Simulation summary

| formula | space group | system | functional | remark | E_f [eV] |
|---|---|---|---|---|---|
| orthorhombic BaZnO2 | Cmcm | neutral vacant barium site, relative to the pure elements, supercell of 32 atoms | DFT (PBEsol) | doubtful | 7.13 |
| Cs2SrSn2Se4 | C2/m | neutral Se vacancy (7-fold site), 27-atom cell, from the pure elements | DFT (PBEsol) | - | 2.44 |
| B6N3P2As | P3m1 | neutral N vacancy (site 3 of 3), 48-atom cell, from the pure elements | DFT (PBEsol) | doubtful: the cell, or its vacuum, may be too small for this result | 4.32 |
| orthorhombic Y6Au5Sn | Cmmm | neutral tin-on-gold antisite (site 2 of 3), relative to the pure elements, supercell of 36 atoms | HSE06 hybrid DFT | doubtful: it includes the strain energy of another functional's geometry | 0.47 |
| monoclinic Sc5S7 | C2/m | neutral vacant scandium site (site 1 of 3), Sc-rich case, periodic cell with 36 atoms | PET-OMAD-S (machine-learned potential) | - | 4.22 |
| cubic Mg7TiH16 | Fm-3m | neutral titanium-on-magnesium antisite (site 2 of 2), relative to the pure elements, supercell of 24 atoms | r2SCAN meta-GGA | - | -1.26 |
| Co2Pt | I4/mmm | neutral Pt-on-Co antisite, 27-atom cell, Pt-rich | DFT (PBEsol) | - | -0.12 |
| cubic CaRhCu4 | F-43m | neutral vacant rhodium site, relative to the pure elements, supercell of 24 atoms | vdW-DF3-opt1 | doubtful: it includes the strain energy of another functional's geometry | 0.96 |